At the PBE+D3 level, Li3Al2GaO6 (C2/m) shows an energy of mixing ΔE_mix (reference states: LiGaO2 and LiAlO2, both in space group P4/mmm) of 4.521 meV atom⁻¹.